Computed values

| Compound | Case | Functional | Remark | Result |
|---|---|---|---|---|
| rock salt Al0.75Sc0.25N with In on 2.08% of the cation sites | stress-free, one quasi-random Al35Sc12InN48 cell | r2SCAN+rVV10 | - | effective CN of Al 5.9; average bond length of Al 2.059 angstrom; effective CN of Sc 5.9; average bond length of Sc 2.156 angstrom; effective CN of In 5.9; average bond length of In 2.183 angstrom |
| wz-AlN:Mg,Si with 8.33% Mg and 8.33% Si as percentages of all cation sites | (0001) film at +3% biaxial strain, one quasi-random Al40Mg4Si4N48 cell | r2SCAN+rVV10 | - | effective CN of Al 3.9; average bond length of Al 1.912 angstrom; effective CN of Mg 4.0; average bond length of Mg 2.061 angstrom; effective CN of Si 3.9; average bond length of Si 1.799 angstrom |
| layered hexagonal (held flat) Al0.67Sc0.33N with Be on 4.17% of the cation sites and O on 4.17% of the anion sites | stress-free, one quasi-random Al30Sc16Be2N46O2 cell | r2SCAN+rVV10 | - | effective CN of Al 4.5; average bond length of Al 1.967 angstrom; effective CN of Sc 4.8; average bond length of Sc 2.105 angstrom; effective CN of Be 2.7; average bond length of Be 1.777 angstrom |
| wurtzite-structure Al0.83Sc0.17N with 2.08% of its cation sites occupied by Lu | stress-free, one quasi-random Al39Sc8LuN48 cell | r2SCAN+rVV10 | - | effective CN of Al 4.0; average bond length of Al 1.901 angstrom; effective CN of Lu 4.0; average bond length of Lu 2.118 angstrom; effective CN of Sc 4.0; average bond length of Sc 2.063 angstrom |
| Ca/Si co-doped rocksalt AlN with 4.17% Ca and 4.17% Si on the cation sites | stress-free, one quasi-random Al44Ca2Si2N48 cell | r2SCAN+rVV10 | - | effective CN of Al 5.9; average bond length of Al 2.025 angstrom; effective CN of Si 6.0; average bond length of Si 1.948 angstrom; effective CN of Ca 6.0; average bond length of Ca 2.206 angstrom |
| Ge-doped wurtzite AlN with Ge on 6.25% of cation sites and charge-compensating vacancies on 2.08% of cation sites | stress-free, one quasi-random Al44Ge3N48 cell | r2SCAN+rVV10 | - | effective CN of Al 4.0; average bond length of Al 1.887 angstrom; effective CN of Ge 3.9; average bond length of Ge 1.867 angstrom; effective CN of N 3.9; average bond length of N 1.886 angstrom |
| tetragonal P42/nmc HfO2 with Al substituting 6.25% of the cation sites and charge-compensating vacancies on 1.56% of the O sites | clamped to the polar phase's (111) plane at -2% biaxial strain, in its own lowest orientation, one quasi-random Hf30Al2O63 cell | r2SCAN+rVV10 | the tetragonal cell is distorted, and is tetragonal only on average | effective CN of Al 4.0; average bond length of Al 1.787 angstrom; effective CN of Hf 6.5; average bond length of Hf 2.118 angstrom; effective CN of O 3.2; average bond length of O 2.092 angstrom |
| w-AlN:In with In at 16.7% of cation sites, filling adjacent (0001) cation layers successively | stress-free, Al40In8N48 cell | r2SCAN+rVV10 | - | effective CN of Al 4.0; average bond length of Al 1.906 angstrom; effective CN of In 4.0; average bond length of In 2.088 angstrom; effective CN of N 3.9; average bond length of N 1.924 angstrom |
| layered hexagonal Al0.75Sc0.25N doped with 8.33 cat% Y, held flat | clamped to the wurtzite phase's (0001) plane at -2% biaxial strain, one quasi-random Al32Sc12Y4N48 cell | r2SCAN+rVV10 | - | effective CN of Al 3.2; average bond length of Al 1.809 angstrom; effective CN of Y 4.2; average bond length of Y 2.133 angstrom; effective CN of Sc 3.9; average bond length of Sc 2.010 angstrom |
| wurtzite-structure AlN with 33.3% of its cation sites occupied by Yb | stress-free, one quasi-random Al32Yb16N48 cell | r2SCAN+rVV10 | - | effective CN of Al 3.9; average bond length of Al 1.918 angstrom; effective CN of Yb 4.0; average bond length of Yb 2.185 angstrom; effective CN of N 3.5; average bond length of N 1.963 angstrom |
| Al-doped anatase TiO2 with 1 Al on the Ti sublattice and 1 Li at interstitial sites per 16 f.u. | lowest arrangement found, stress-free, space group C2 | r2SCAN+rVV10 | not checked against measurements | effective coordination number (ECN) of aluminum 6; largest deviation of Al from its ideal lattice site 0.02 angstrom; largest deviation of O from its ideal lattice site 0.06 angstrom; average Li bond length 1.876 angstrom; shortest Li–ligand distance 1.866 angstrom; effective coordination number (ECN) of lithium 4 |
| layered hexagonal (held flat) AlN | clamped to the wurtzite phase's (0001) plane at +1% biaxial strain | r2SCAN+rVV10 | - | effective CN of Al 3.8; average bond length of Al 1.848 angstrom; effective CN of N 3.8; average bond length of N 1.848 angstrom |
| wurtzite AlN with Dy on 8.33% of the cation sites | stress-free, one quasi-random Al44Dy4N48 cell | r2SCAN+rVV10 | - | effective CN of Al 4.0; average bond length of Al 1.899 angstrom; effective CN of Dy 4.1; average bond length of Dy 2.195 angstrom; effective CN of N 3.8; average bond length of N 1.906 angstrom |
| zinc blende Al0.67Sc0.33N with Be on 2.08% of the cation sites and O on 2.08% of the anion sites | stress-free, one quasi-random Al31Sc16BeN47O cell | r2SCAN+rVV10 | - | effective CN of Al 4.0; average bond length of Al 1.907 angstrom; effective CN of Sc 4.0; average bond length of Sc 2.072 angstrom; effective CN of Be 3.0; average bond length of Be 1.716 angstrom |
| wz-AlN:Zn,Mo with 12.5% Zn and 4.17% Mo as percentages of all cation sites | stress-free, one quasi-random Al40Zn6Mo2N48 cell | r2SCAN+rVV10 | - | effective CN of Al 3.9; average bond length of Al 1.886 angstrom; effective CN of Zn 3.9; average bond length of Zn 2.020 angstrom; effective CN of Mo 3.9; average bond length of Mo 1.867 angstrom |
| polar orthorhombic HfO2 (space group 29) with cation-site Al at 12.5% and compensating O vacancies on 3.12% of the O sublattice | (001) film at +2% biaxial strain, one quasi-random Hf28Al4O62 cell | r2SCAN+rVV10 | a more distorted form of the stress-free polar phase is lower | effective CN of Al 4.9; average bond length of Al 1.894 angstrom; effective CN of Hf 6.1; average bond length of Hf 2.117 angstrom; effective CN of O 3.0; average bond length of O 2.083 angstrom |
| ZB AlN containing 25% erbium (cation basis) | stress-free, one quasi-random Al36Er12N48 cell | r2SCAN+rVV10 | - | effective CN of Al 4.0; average bond length of Al 1.915 angstrom; effective CN of Er 4.0; average bond length of Er 2.192 angstrom; effective CN of N 3.6; average bond length of N 1.944 angstrom |
| wurtzite-structure AlN with 4.17% of its cation sites occupied by Sc | stress-free, one quasi-random Al46Sc2N48 cell | r2SCAN+rVV10 | - | effective CN of Al 4.0; average bond length of Al 1.892 angstrom; effective CN of Sc 4.0; average bond length of Sc 2.049 angstrom; effective CN of N 4.0; average bond length of N 1.895 angstrom |
| wz-AlN:Be,Hf with 4.17% Be and 4.17% Hf as percentages of all cation sites | stress-free, one quasi-random Al44Be2Hf2N48 cell | r2SCAN+rVV10 | - | effective CN of Al 4.0; average bond length of Al 1.890 angstrom; effective CN of Be 3.9; average bond length of Be 1.834 angstrom; effective CN of Hf 4.0; average bond length of Hf 2.027 angstrom |
| wurtzite AlN with B on 4.17% of the cation sites | (0001) film at -3% biaxial strain, one quasi-random Al46B2N48 cell | r2SCAN+rVV10 | - | effective CN of Al 4.0; average bond length of Al 1.857 angstrom; effective CN of B 4.0; average bond length of B 1.638 angstrom; effective CN of N 3.9; average bond length of N 1.841 angstrom |
| Hf-doped wurtzite AlN with Hf on 6.25% of cation sites and charge-compensating vacancies on 2.08% of cation sites | (0001) film at 0% biaxial strain, one quasi-random Al44Hf3N48 cell | r2SCAN+rVV10 | - | effective CN of Al 4.0; average bond length of Al 1.892 angstrom; effective CN of Hf 4.2; average bond length of Hf 2.047 angstrom; effective CN of N 3.9; average bond length of N 1.898 angstrom |
| rock salt AlN with Y on 4.17% of the cation sites | stress-free, one quasi-random Al46Y2N48 cell | r2SCAN+rVV10 | - | effective CN of Al 5.9; average bond length of Al 2.031 angstrom; effective CN of Y 6.0; average bond length of Y 2.201 angstrom; effective CN of N 5.9; average bond length of N 2.035 angstrom |
| B1-phase Al0.67Sc0.33N with In occupying 16.7% of cation sites | stress-free, one quasi-random Al24Sc16In8N48 cell | r2SCAN+rVV10 | - | effective CN of Al 5.7; average bond length of Al 2.085 angstrom; effective CN of Sc 5.8; average bond length of Sc 2.192 angstrom; effective CN of In 5.9; average bond length of In 2.241 angstrom |
| zinc blende AlN with Mg on 16.7% of the cation sites and Ta on 8.33% of the cation sites | stress-free, one quasi-random Al36Mg8Ta4N48 cell | r2SCAN+rVV10 | - | effective CN of Al 3.9; average bond length of Al 1.895 angstrom; effective CN of Ta 3.9; average bond length of Ta 1.939 angstrom; effective CN of Mg 3.8; average bond length of Mg 2.046 angstrom |